DFT results

| Crystal | Symmetry | Case | Functional | Enthalpy of solution of O substituting for C [eV] | Solution energy of O on the C site at saturation [eV] | Change in supercell volume on replacing one carbon atom with oxygen [Å3] |
|---|---|---|---|---|---|---|
| Sc$_3$Ti$_3$C$_4$ | Cm | dilute limit of O doping | r²SCAN | -6.68 | 0.17 | -3.7 |